Q: What does r²SCAN+rVV10 give for B4AsP3 [P-43m]?
A: The density is 3.62 g/cm³, the energy above competing phases is 14 meV/atom and the cohesive energy is 5.25 eV/atom.

Q: What does r²SCAN+rVV10 give for the (211) surface of cubic perovskite BaGeO3 [Pm-3m]?
A: The surface energy is 0.72 J/m².

Q: What does r²SCAN+rVV10 give for the neutral point defect Va_Bi in rhombohedral LiBiSe2 [R-3m]?
A: The change of the net moment by a vacancy is 0.00 μB.

Q: What does DFT-r2SCAN give for monoclinic LiW3O9F [Cc]?
A: The depth of the self-trapped electron's level is 0.91 eV, the electron self-trapping energy is 0.36 eV and the depth of the level of an electron self-trapped on W is 0.91 eV.

Task: estimate the a learned potential (on structures that it relaxed and DFT didn't) result for monoclinic Li4ZnTeO6 [C2/m] (ion: O, by: vacancy, directions: 1).
Answer: migration barrier for O by vacancies along the easiest path, by a learned potential 2.24 eV

Task: estimate the DFT-r2SCAN result for rhombohedral Na7Bi3Nb4O21 [R3].
Answer: formation energy -2.07 eV per atom

Q: What does r²SCAN+rVV10 give for the (130) facet of orthorhombic AuI [Cmcm] (remark: perhaps lowered by a distortion)?
A: The surface energy is 0.15 J/m².

Q: What does DFT-r2SCAN give for the (22-1) facet of monoclinic Ca2BeZn3P4 [C2/m]?
A: The ionization potential is 4.01 eV.

Q: What does DFT-r2SCAN give for RbErS2 [R-3m]?
A: The density is 4.92 g/cm³ and the energy above competing phases is -101 meV/atom.

Q: What does r²SCAN+rVV10 give for the (112) facet of orthorhombic GeSeS [I212121]?
A: The surface energy is 0.53 J/m².

Q: What does DFT-r2SCAN give for the (110) facet of tetragonal TiSi2 [I4/mmm]?
A: The adsorption energy of whole H2 in r2SCAN is -0.40 eV.

Task: estimate the DFT-r2SCAN result for the (001) facet of orthorhombic AcAsSe [Pnma].
Answer: ionization potential 5.25 eV

Task: estimate the DFT-PBEsol result for tetragonal YTiGe [P4/nmm].
Answer: density 5.70 g/cm³, energy above competing phases -13 meV/atom and states at Fermi level 0.99 per eV per atom

Q: What does r²SCAN+rVV10 give for tetragonal RbSrBi [P4/nmm]?
A: The volume is 46.9 Å³ per atom.

Task: estimate the the study of a defect (r²SCAN, against HSE06's band edges) result for Si on P's site in Al4AsP3 [P63mc].
Answer: defect's formation energy in mid-gap, under the growth that favours it 0.95 eV

Task: estimate the DFT-r2SCAN result for rhombohedral BaTaF6 [R-3].
Answer: shear modulus 23 GPa and Young's modulus 56 GPa

Task: estimate the r²SCAN+rVV10 result for rhombohedral MnIn31As31Se [R3m].
Answer: largest atomic moment 4.17 μB, magnetisation 0.00 T and lead of parallel spins over the best other order -2 meV per magnetic atom

Q: What does DFT-r2SCAN give for Th3Au4Sn4 [I-42m]?
A: The shear modulus is 30 GPa and the Young's modulus is 79 GPa.

Q: What does DFT-r2SCAN give for cubic ZrTc2 [Fd-3m]?
A: The density is 9.34 g/cm³, the energy above competing phases is 25 meV/atom, the cohesive energy is 6.39 eV/atom and the states at Fermi level is 1.19 per eV per atom.

Q: What does r²SCAN+rVV10 give for monoclinic Ag2HgGeTeSe3 [Cm]?
A: The shear modulus is 13 GPa and the Young's modulus is 34 GPa.

Q: What does DD-r²SCANH give for LiCa2Mg2AlN4 [P-1]?
A: The calculated band gap is 4.58 eV.

Task: estimate the DFT-r2SCAN result for hexagonal PaNi5 [P6/mmm].
Answer: root-mean-square Fermi velocity 2.20 10⁵ m/s, plasma frequency along a 2.91 eV, plasma frequency along b 2.91 eV and plasma frequency along c 3.71 eV

Q: What does RPBE give for the (001) facet of orthorhombic Mn2Ir3Ga2 [Immm] (slab: large)?
A: The adsorption energy of H by RPBE is 0.03 eV.

Task: estimate the DFT-r2SCAN result for the (001) facet of orthorhombic Ca2HfO4 [Pbca].
Answer: ionization potential 4.83 eV

Q: What does DFT-r2SCAN give for L12 Ni3Pt [Pm-3m] (element: Pt)?
A: The surface energy of the lowest termination of the easiest face is 1.78 J/m², the work function of the lowest termination of the easiest face is 5.10 eV and the share of Pt in the easiest face as seen from above is 51 %.

Task: estimate the DFT-r2SCAN result for CsRu2Ir2Ga2As2 [P-4m2].
Answer: formation energy -0.34 eV per atom

Q: What does DFT-r2SCAN give for trigonal Tl12Ru12O41 [P3m1] (remark: the crystal is unstable)?
A: The energy to give off O2 is 0.28 eV per molecule.

Q: What does r²SCAN+rVV10 give for rhombohedral Mg8Hg7RhSe8S8 [R3m]?
A: The bulk modulus is 56 GPa.

Q: What does derived from HSE06, and from the study of doping limits (r²SCAN+rVV10, against HSE06's band edges) give for orthorhombic SrLaInS4 [Pnma]?
A: The span between the two doping limits is 0.71 eV.

Q: What does DFT-r2SCAN give for tetragonal Zr2MoCN [P4/nmm]?
A: The formation energy is -1.21 eV per atom.

Task: estimate the DFT-r2SCAN result for orthorhombic CsRe2O6 [Cmmm].
Answer: shear modulus 54 GPa and Young's modulus 136 GPa

Task: estimate the DFT-r2SCAN result for tetragonal Sr3CaCu9Zn12N3 [P4mm].
Answer: formation energy -0.24 eV per atom